First-principles data

We ran HSE on I on S's site in free-standing monolayer 2H-MoS2 (remark: such sites, shapes and spins missed their lab check) and found that its M_tot (spin only, q = -1) is 2 μB, its nearest-neighbor I–Mo distance in charge state -1 is 2.96 Å and its I Bader charge, charge state -1 is -0.30 e.